Calculated properties

TiTaHfAl5 (P4/mmm) | DFT-PBEsol | volume: 16.4 Å³ per atom
Sr4Ta2O9 (P63/m) | MACE-MPA-0 (machine-learned potential) | volume: 16.2 Å³ per atom
Ta3Pd (Cmmm) | vdW-DF-cx | volume: 16.9 Å³ per atom
Cs4OBrI (I4mm) | DFT (r2SCAN) | volume: 45.7 Å³ per atom
Tl2ZnSiTe4 (I-42m) | vdW-DF-cx | volume: 29.5 Å³ per atom
Ag4Au2TaNbSe7S (Pm) | r²SCAN+SOC | volume: 28.9 Å³ per atom
Ba4SiGeO8 (Pmn21) | DFT-PBEsol | volume: 16.1 Å³ per atom
PtPd2In (P4/mmm) | DFT-PBEsol | volume: 15.7 Å³ per atom
W3TiN4 (P3m1) | DFT-PBEsol | volume: 11.6 Å³ per atom
Mg4ZnO5 (R3m) | r²SCAN+D4 | volume: 11.8 Å³ per atom
ZnCdSe2 (P-4m2) | hybrid DFT (HSE06) | volume: 26.0 Å³ per atom
K3ZnF6 (P-1), +1.5% biaxial strain in the (001) plane | PET-MAD-S 1.6 (machine-learned potential) | volume: 16.2 Å³ per atom